Formula & Symmetry & Method & Result \\
\hline
Zn2NiNb & P4/mmm, No. 123 & DFT (r2SCAN) & magnetic moment per atom 0.03 μ_B/atom \\
SnScCuS3 & Pnma, No. 62 & DFT (r2SCAN) & mean Bader charge on copper atoms 0.44 e; mean Bader charge on scandium atoms 1.84 e; mean Bader charge on tin atoms 1.17 e; mean Bader charge on sulfur atoms -1.15 e \\
HfSnSe4 & P2/m & r2SCAN+rVV10 & incompressibility 33 GPa \\
PtMoTi3 & Cmcm, No. 63 & DFT (r2SCAN) & stiffness coefficient c11 285 GPa; stiffness coefficient c12 117 GPa; stiffness coefficient c13 150 GPa; stiffness coefficient c22 292 GPa; stiffness coefficient c23 112 GPa; stiffness coefficient c33 288 GPa \\
AlNaO2 & P41212, No. 92 & DFT (r2SCAN) & mean Bader atomic volume of sodium 8.7 Å^3; mean Bader atomic volume of aluminum 3.5 Å^3; mean Bader atomic volume of oxygen 18.7 Å^3 \\
MgPtAuIn & P4mm & DFT (r2SCAN) & volume-normalised absorption cross-section of a small spherical particle in water over 400–700 nm 20 μm²/μm³; volume-normalised absorption cross-section of a small spherical particle in water over 700–1350 nm 3.0 μm²/μm³ \\
Ra2Cs2O3 & P21/c, No. 14 & r2SCAN+rVV10 & formation energy per atom -1.95 eV atom⁻¹ \\
TlRbTeSe4 & Cm, No. 8 & r2SCAN+rVV10 & nearest-neighbour spacing d(Se–Se) 2.38 Å; dNN(Te–Se) 2.83 Å; dNN(Tl–Se) 3.30 Å; dNN(Rb–Se) 3.44 Å \\
HfBa5N4F2 & Amm2, No. 38 & DFT (r2SCAN) & stiffness coefficient c44 15.4 GPa; stiffness coefficient c55 18.4 GPa; stiffness coefficient c66 19.9 GPa \\
Ba2GeP2 & P21/c, No. 14 & r2SCAN+rVV10 & mean Bader atomic volume of barium 27.8 Å^3; mean Bader atomic volume of germanium 21.8 Å^3; mean Bader atomic volume of phosphorus 34.8 Å^3 \\
CsGeVF6 & P1, No. 1 & r2SCAN+U & Vzz at the Cs nucleus -4.48 ×10²¹ V/m²; (Vxx − Vyy)/Vzz at the Cs site 0.32; magnitude of CQ(Cs) 0.372 MHz; highest nuclear quadrupole resonance frequency of cesium 0.079 MHz; Vzz at the Ge nucleus -16.3 ×10²¹ V/m²; (Vxx − Vyy)/Vzz at the Ge site 0.21 \\
Ag2Ba5N2 & C2/m, No. 12 & r2SCAN+rVV10 & atomic volume 34.8 Å^3/atom \\